Computed values

[HSE06 hybrid DFT] Mg2RhH5 (space group P4/nmm): calculated lowest direct bandgap = 2.50 eV
[r2SCAN meta-GGA] BaCd(CO3)F2 (space group P63/mmc): cell volume per atom = 13.3 A^3/atom
[r2SCAN meta-GGA] Lu2O2(SO4) (space group C2/c): formation energy per atom = -2.89 eV atom⁻¹
[r2SCAN meta-GGA] KAlMo2O8 (space group P-3m1): cell volume per atom = 15.6 A^3/atom
[r2SCAN meta-GGA] NaYMgF6 (space group P3): calculated band gap = 8.29 eV
[r2SCAN meta-GGA] Mn2TlSbTe (space group P3m1): formation energy per atom = -0.32 eV atom⁻¹
[HSE06 hybrid DFT] TiVO4 (space group Cmmm): calculated lowest direct bandgap = 2.36 eV, D_calc = 4.52 g/cc
[HSE06 hybrid DFT] LiCu3S2 (space group P21): calculated lowest direct bandgap = 1.47 eV
[r2SCAN meta-GGA] TmMg5Tl3 (space group Fmm2): cell volume per atom = 23.9 A^3/atom
[r²SCAN+rVV10] Ba2CuNS (space group I4mm): D_calc = 4.93 g/cc, ΔE vs. competing phases = 194 meV per atom, cohesive energy of the solid = 4.39 eV atom⁻¹
[r²SCANh] NaBa3BiO6 (space group R-3c): net magnetization = 0.00 μB/atom
[r2SCAN meta-GGA] KLiO (space group P4/nmm): cell volume per atom = 12.9 A^3/atom
[r2SCAN meta-GGA] Ca2Si (space group Fm-3m): D_calc = 1.96 g/cc, ΔE vs. competing phases = -43 meV per atom, cohesive energy of the solid = 3.49 eV atom⁻¹ [measured: Ca2Si (Pnma): density = 2.12 g/cm³ (X-ray)]
[r2SCAN meta-GGA] MnAlC2 (space group P63/mmc): maximum local magnetic moment = 1.40 μ_B, volume magnetization μ0M = 0.00 T, absolute value of the spin polarization at EF = 0.0 %, energy by which FM order is favored over the best competing order = -80 meV per magnetic atom
[r2SCAN meta-GGA] Ru2HfGe (space group Fm-3m): formation energy per atom = -0.69 eV atom⁻¹
[DFT (PBE)] U5Ge3Si (space group P63/mcm): formation energy per atom = -0.20 eV atom⁻¹
[r2SCAN meta-GGA] Ni4PdPt (space group Amm2): cell volume per atom = 12.2 A^3/atom
[PBE force theorem] MnCoGe (space group P4/nmm), transition: Néel: Curie–Weiss temperature from the magnetic force theorem = 328 K, energy width of the spin-wave dispersion within the force-theorem approach = 407 meV, force-theorem magnon velocity = 18.6 km/s
[DFT (PBE)] Sr4Hf3O10 (space group I4/mmm): calculated band gap = 3.71 eV
[r2SCAN meta-GGA] Rb2CoO3 (space group Cmcm): calculated lowest direct bandgap = 1.31 eV
[r2SCAN meta-GGA] Ca3La2Sb3As (space group P63/mcm): cell volume per atom = 31.9 A^3/atom
[r²SCAN+rVV10] HgSb2Se4 (space group C2/m): formation energy per atom = -0.28 eV atom⁻¹
[r2SCAN meta-GGA] Ca4LaSbTe4 (space group Cmmm): D_calc = 4.65 g/cc, cohesive energy of the solid = 4.19 eV atom⁻¹
[r2SCAN meta-GGA] LiMn2N2 (space group I4/mmm): net magnetization = 0.00 μB/atom